DFT results

trigonal C₂Pb₃Si₃ in P3m1
functional: PW91
density of states within about 0.2 eV of the Fermi level: 0.403 states/eV per atom

tetragonal FeMn in P4/mmm, -4.5% biaxial strain in the (100) plane
functional: DFT-r2SCAN
remark: doubtful
density of states within about 0.2 eV of the Fermi level: 1.369 states/eV per atom
mean Fermi velocity: 3.529 10⁵ m/s

tetragonal Co₂IrNi in P4/mmm, at 16 GPa
functional: DFT-PBE
density of states within about 0.2 eV of the Fermi level: 1.507 states/eV per atom
mean Fermi velocity: 2.645 10⁵ m/s
spin polarisation near the Fermi level: -29.44 %
largest spin moment on one atom: 1.339 μB

orthorhombic BCr, -1% uniaxial strain along [010]
functional: r2SCAN+rVV10
density of states within about 0.2 eV of the Fermi level: 0.605 states/eV per atom
mean Fermi velocity: 3.599 10⁵ m/s
energy relative to the unstrained cell: 1.505 meV/atom
uniaxial stress, positive in tension: -5.998 GPa

Hf3Nb3C4 in P3m1, at 2.5 GPa
functional: DFT-r2SCAN
density of states within about 0.2 eV of the Fermi level: 0.427 states/eV per atom

tetragonal CoNiSnZn in P4mm, +2.4% biaxial strain in the (001) plane, other dimensions held
functional: DFT-PBE
density of states within about 0.2 eV of the Fermi level: 0.584 states/eV per atom
spin polarisation near the Fermi level: 7.15 %
largest spin moment on one atom: 0.777 μB
energy relative to the unstrained cell: 13.34 meV/atom
mean in-plane stress, positive in tension: 6.176 GPa

FePd6Au in P4/mmm, +1.5% biaxial strain in the (110) plane, other dimensions held
functional: DFT-PBEsol
density of states within about 0.2 eV of the Fermi level: 1.028 states/eV per atom
spin polarisation near the Fermi level: -28.58 %
largest spin moment on one atom: 3.385 μB

Heusler AuCuZn₂
functional: DFT-PBE
density of states within about 0.2 eV of the Fermi level: 0.247 states/eV per atom
mean Fermi velocity: 13.57 10⁵ m/s
elastic constant C11: 115.0 GPa
elastic constant C12: 117.4 GPa
elastic constant C44: 55.79 GPa

monoclinic B₄CoPt₃ in Pm
functional: WC
density of states within about 0.2 eV of the Fermi level: 0.245 states/eV per atom

alpha-Cr, at 6 GPa
functional: DFT-r2SCAN
density of states within about 0.2 eV of the Fermi level: 0.600 states/eV per atom
mean Fermi velocity: 5.800 10⁵ m/s
Drude plasma energy (mean over directions): 7.423 eV
resistivity times mean free path, ρλ (mean over directions): 5.861 10⁻¹⁶ Ω m²

SrMoO2S in P4/mmm
functional: WC
density of states within about 0.2 eV of the Fermi level: 0.498 states/eV per atom

monoclinic Cd₂SSe in C2/m, -1.5% biaxial strain in the (100) plane
functional: WC
density of states within about 0.2 eV of the Fermi level: 0.095 states/eV per atom
energy relative to the unstrained cell: 3.315 meV/atom
mean in-plane stress, positive in tension: -1.759 GPa